Within Slack's formula on r2SCAN's elastic constants, sellaite (magnesium difluoride) is found to have a lattice thermal conductivity at 300 K by Slack's formula of 12.6 W/(m K). When it is measured, the thermal conductivity is 15 W/(m K) (293 K).

spinel cadmium indium oxide was studied in Slack's formula on r2SCAN's elastic constants, where its lattice thermal conductivity at 300 K by Slack's formula equals 2.44 W/(m K).

Within Slack's formula on r2SCAN's elastic constants, MgGeAs2 (space group I-42d) is found to have a lattice thermal conductivity at 300 K by Slack's formula of 4.4 W/(m K).

Within Slack's formula on r2SCAN's elastic constants, InGaO3 II is found to have a lattice thermal conductivity at 300 K by Slack's formula of 9.2 W/(m K).

PdV2O6 (space group P-1) was studied in Slack's formula on r2SCAN+U's elastic constants, where its lattice thermal conductivity at 300 K by Slack's formula equals 5.9 W/(m K).

Within Slack's formula on r2SCAN's elastic constants, AlGeO3 (space group P-31m) is found to have a lattice thermal conductivity at 300 K by Slack's formula of 12.8 W/(m K).

Mn2Ge3O8 (space group C2/m) was studied in Slack's formula on r2SCAN+U's elastic constants, where its lattice thermal conductivity at 300 K by Slack's formula equals 3.27 W/(m K).

Gd3SbO3 (space group C2/m) was studied in Slack's formula on r2SCAN's elastic constants, where its lattice thermal conductivity at 300 K by Slack's formula equals 3.5 W/(m K).

Sc3GaS6 (space group R3) was studied in Slack's formula on r2SCAN's elastic constants, where its lattice thermal conductivity at 300 K by Slack's formula equals 3.1 W/(m K).

Within Slack's formula on r2SCAN's elastic constants, MgZn4Te5 (space group I-4) is found to have a lattice thermal conductivity at 300 K by Slack's formula of 2.15 W/(m K).

Within Slack's formula on r2SCAN's elastic constants, ZnGeAsP (space group I212121) is found to have a lattice thermal conductivity at 300 K by Slack's formula of 12.09 W/(m K).

Within Slack's formula on r2SCAN's elastic constants, ErAgO2 (space group R-3m) is found to have a lattice thermal conductivity at 300 K by Slack's formula of 2.1 W/(m K).

Na5GaGe2 (space group P2_1/m) was studied in Slack's formula on r2SCAN's elastic constants, where its lattice thermal conductivity at 300 K by Slack's formula equals 1.14 W/(m K).

Within Slack's formula on r2SCAN+rVV10's elastic constants, ordered CaTe0.25Se0.75 (space group R3m) is found to have a lattice thermal conductivity at 300 K by Slack's formula of 0.1 W/(m K).

HgGa2GeAs4 (space group I-42m) was studied in Slack's formula on r2SCAN+rVV10's elastic constants, where its lattice thermal conductivity at 300 K by Slack's formula equals 6.46 W/(m K).

Within Slack's formula on r2SCAN+rVV10's elastic constants, B3 magnesium sulphide is found to have a lattice thermal conductivity at 300 K by Slack's formula of 5.5 W/(m K).